First-principles data

Calculations on Sc5Ni (C2/m) with DFT-r2SCAN yield a log moment slope with log volume of 1.03 and a hydrostatic bulk modulus of 63.1 GPa.